Compound, Symmetry, Functional, Remark, Result
CoAgF5, "C2/c, no. 15", a study of an altermagnet's splitting in HSE06 (with r²SCAN+rVV10's k-mesh correction), -, HSE06 mean altermagnetic band splitting 0.023 eV
Th2CN4, "P-3m1, no. 164", r²SCANh, -, volume per atom 16.4 Å³/atom
DyMgRhPb, F-43m, DFT (r2SCAN), 4f levels left out, calculated band gap 0.13 eV
Hg2BiTlS4, "P2/c, no. 13", hybrid DFT (HSE06), -, calculated band gap 1.77 eV